Simulation summary

GePb3 (P-4m2) (at 1 GPa) was studied in PET-OMAD-S (machine-learned potential), where its volume equals 35.4 Å3/atom.
Within MACE-MPA-0 (machine-learned potential), Hf1 N3 Ti1 V1 (I4mm, tetragonal) is found to have a volume of 10.2 Å3/atom.
Within r2SCAN+D3(BJ), Ga5 In3 Se5 Te3 (P3m1, trigonal) is found to have a volume of 28.4 Å3/atom.
Within DFT-PBE, Ge3 N8 Si3 (Pm, monoclinic) (uniaxially strained by +1.5% along [100]) is found to have a volume of 11.7 Å3/atom.